Computed values

HSE06 on r2SCAN geometries run on amorphous InGaZnO4, O atom (bonded to 1 In, 2 Ga and 1 Zn; 2.88 Å from the defect) at an O vacancy holding one H (charge +1; as H on metal; the missing O was bonded to 2 In, 1 Ga and 1 Zn; nearest metals In at 2.0 Å, Zn at 2.1 Å, Ga at 2.2 Å, In at 2.8 Å and Zn at 3.2 Å) (remark: such values missed their lab check; a learned potential made the glass) finished: quadrupole coupling C_Q of ¹⁷O = -2.84 MHz